DFT results

crystal	space group	system	theory	remark	result
tetragonal Co4Pt3	I4/mmm	(100) facet, 6.6 Å film	EAM (force field)	-	surface energy 2.60 J/m2
Ga2Al3As4Sb	Imm2	(010) surface, 6.1 Å film	r²SCAN	-	surface energy 0.79 J/m2
cubic TaPtCuZn	F-43m	nickel dopant on a platinum site, 1 in 8	BEEF-vdW	doubtful: it includes the strain energy of another functional's geometry	substitutional energy 0.83 eV
monoclinic TaPtSi	P2_1/m	-	SOGGA	-	mean density of states in a window of roughly ±0.4 eV centred on E_F 0.306 states/eV per atom
Ta2MoCrN4	P-6m2	(11-20) surface, 5.7 Å film	r²SCAN	-	work function 3.91 eV
orthorhombic CaMgS2	Cmcm	(001) facet, 16.4 Å film	HSE	-	average distance from each atom to its closest neighbor 2.537 angstrom; separation of the film's two opposite outermost atomic planes 13.95 angstrom; minimum atomic pair distance r_min 2.420 angstrom
tetragonal SrPtZn	P4/nmm	(100) facet, 10.8 Å film	GGA-PBEsol	-	mean density of states in a window of roughly ±0.2 eV centred on E_F 0.372 states/eV per atom
Sr2Cu2HfSe5	C2/m	-	r²SCAN+SOC	doubtful: it includes the strain energy of another functional's geometry	formation energy from the elements -1.45 eV/atom